DFT results

| Formula | Symmetry | Theory | Volume [Å^3/atom] |
|---|---|---|---|
| SrSnS₂ | P4/mmm, No. 123 | SCAN | 26.0 |
| IrRhAl₄ | C2/m, No. 12 | r²SCAN+SOC | 14.0 |